First-principles data

strained Si:B (N_B = 7.5×10¹⁴ cm⁻³, ε = +0.6%) | VASP (PBEsol) (remark: the next with an even envelope) | splitting to the next level: 24.9 meV
strained GaP:Mg with N_Mg = 1×10¹³ cm⁻³ and ε = +0.39% | effective-mass theory with HSE06 parameters and dopant level (remark: the next with an even envelope) | splitting to the next level: 22.4 meV